{"compound": "[WO2(O2)(OH)]⁻(aq)", "system": "roughly trigonal bipyramidal, singlet, ligand bound by 2 O; ligand, in any protonation state: peroxide", "method": "ωB97M-V/SMD//B3LYP-D4 with no outer waters", "lowest Wiberg bond order from W to the ligand's O": 0.57, "highest Wiberg bond order from W to the ligand's O": 0.72, "Wiberg bond index for W–O(oxido)": 1.55, "W–hydroxido Wiberg BO": 0.78}